First-principles data

Calculations on La3Bi2Ga3O12 (I41/acd) with DFT (r2SCAN) yield a magnetic moment per atom of 0.0 μ_B/atom. Calculations on CuSeO4 (P-1) with r2SCAN+U+rVV10 yield a magnetic moment per atom of 0.0 μ_B/atom. With hybrid DFT (HSE06), we obtain for orthorhombic PbCu₂O₃ (Pmmn) a computed bandgap energy of 2.9 eV. Calculations on tetragonal Na₂ZnSi₅ (I4̄2d) with hybrid DFT (HSE06) yield a computed bandgap energy of 0.8 eV. Calculations on monoclinic MgSnO₂(OH)₂ (C2/m) (scheme: MBD-FI, parts: layers) with HSE06 without dispersion (on r2SCAN+rVV10's structures) yield an exfoliation energy E_exf at the HSE06 level with no vdW term of 45.1 meV Å⁻². Calculations on NiCrO2 (P21/m) with DFT (r2SCAN) (remark: the magnetic order is undecided) yield a maximum on-site magnetic moment of 2.39 Bohr magnetons, a magnetisation μ_0M of 0.00 T and an E(lowest non-FM order) − E(FM) of -27 meV per magnetic atom. With DFT (r2SCAN), we obtain for tetragonal KNaLaNbO₅ (P4/nmm) an E_form of -2.9 eV per atom. With r2SCAN+rVV10, with faces that a learned potential relaxed and DFT didn't, we obtain for Ba3SiO (C2/c) an E_f (5 nm NP, from slabs relaxed by MLIP, not DFT) of -1.157 eV per atom. With DFT (r2SCAN), we obtain for LiLa4Cu3O4Se4 (P-42m) an E_form of -2.3 eV per atom. With r2SCAN+rVV10, we obtain for orthorhombic MgSi₄As₁₈ (Pbam) a mass per unit volume of 4.15 g cm⁻³, an energy above the lowest-energy combination of other phases of 77 meV atom⁻¹, a crystal binding energy relative to isolated atoms of 3.35 eV per atom and a DOS at E_F of 0.05 per eV per atom. Calculations on CeGaO3 (R-3c) with hybrid DFT (HSE06) yield a cell volume per atom of 12 Å3/atom. Calculations on monoclinic Pa₂GeO₆ (C2/c) with DFT (r2SCAN) yield a computed bandgap energy of 2.1 eV. With r2SCAN+rVV10, we obtain for the (001) surface of Ca3Cd7(OH)10Cl10 (P21/m) a semilocal EA of 2.94 eV and an IE (semilocal DFT) of 6.79 eV. Calculations on tetragonal CsAlTe₂ (312) (I4̄2d) with r2SCAN+rVV10 yield an E_surf of 0.4 J m⁻². With DFT (r2SCAN), we obtain for rhombohedral Ti₇WRu₆ (R3̄) an E_form of -0.7 eV per atom. With HSEsol, we obtain for triclinic La₁₂BiMg₆Pt₄IrO₃₆ (P1̄) a computed band-gap energy (incl. SOC) of 2.18 eV, a mass per unit volume of 8.05 g cm⁻³ and an energy above the lowest-energy combination of other phases of 15 meV atom⁻¹. Calculations on LaMoN3 (C2/c) with DFT (r2SCAN) yield an E_form of -1.1 eV per atom. With DFT (r2SCAN), we obtain for KBa3Cu8S8 (C2/m) an elastic shear modulus of 28 GPa and a Young's modulus of 73 GPa. Calculations on orthorhombic Hf₂Rh₅Ga (Pbam) with DFT (r2SCAN) yield an elastic shear modulus of 102 GPa and a Young's modulus of 265 GPa. With r2SCAN+rVV10, we obtain for orthorhombic PtAg₂ (Cmcm) a mass per unit volume of 14.05 g cm⁻³, an energy above the lowest-energy combination of other phases of 57 meV atom⁻¹, a crystal binding energy relative to isolated atoms of 4.15 eV per atom and a DOS at E_F of 0.26 per eV per atom. Calculations on tetragonal ordered Fe₃Sn₀.₅Si₀.₅ (P4/mmm) with DFT (r2SCAN) yield an E_form of 0.0 eV per atom. With r2SCAN+rVV10, we obtain for NbS₃-I a cell volume per atom of 19 Å3/atom. With r2SCAN+rVV10, we obtain for triclinic Sc₄Cr₅MoO₂₄ (P1) a bulk modulus of 32 GPa. Calculations on triclinic MnGe₁₆MoSi₆O₄₈ (P1) with DFT (r2SCAN) yield a mass per unit volume of 3.86 g cm⁻³, an energy above the lowest-energy combination of other phases of 91 meV atom⁻¹ and a crystal binding energy relative to isolated atoms of 5.32 eV per atom. Calculations on triclinic Ag₇CmTiV₇O₈F₃₂ (P1) with DFT (r2SCAN) (remark: the magnetic order is undecided) yield a magnetisation μ_0M of 0.13 T. With DFT (r2SCAN), we obtain for cubic Mg₁₃Ti₃O₁₄ (Pm3̄m) a mass per unit volume of 3.77 g cm⁻³, an energy above the lowest-energy combination of other phases of 113 meV atom⁻¹ and a crystal binding energy relative to isolated atoms of 5.20 eV per atom. With r2SCAN+rVV10, we obtain for monoclinic SbPO₄ (100) (P2₁/m) an E_surf of 0.3 J m⁻². Calculations on a neutral vacant N site (Va_N) in orthorhombic InHf₃N₅ (Cmcm) with DFT (r2SCAN) yield a change in total cell magnetization due to one vacancy of 0.00 Bohr magnetons. With DFT (r2SCAN), we obtain for the (013) surface of TaCoB (Pnma) a work function Φ of 4.4 eV. With DFT (r2SCAN), we obtain for hexagonal YZr₂ (112̄0) (P6/mmm) a work function Φ of 3.8 eV. With DFT (r2SCAN), we obtain for trigonal LiSr₃YMg₇N₈ (P3m1) an E_form of -0.9 eV per atom. Calculations on CoSi3P3 (Cm) with DD-r2SCANH yield an E_g^dir − E_g (DD-r2SCANH) of 0.43 eV.